Task: estimate the DFT-r2SCAN result for PbMn2SeTe2 [P3m1] (remark: not the ground state).
Answer: density ρ 5.344 g/cm³, nearest-neighbor distance averaged over all atoms 2.746 angstrom, unit-cell edge length a 4.397 angstrom, c lattice constant 12.09 angstrom and average of the 4 shortest interatomic distances from the Mn site 2.696 angstrom

Task: estimate the r2SCAN+rVV10 result for PdBi2F12 [P-1].
Answer: density ρ 6.504 g/cm³, nearest-neighbor distance averaged over all atoms 2.027 angstrom, unit-cell edge length a 5.134 angstrom, b-axis lattice constant 5.172 angstrom, c lattice constant 8.012 angstrom and average of the 6 shortest interatomic distances from the Bi site 2.201 angstrom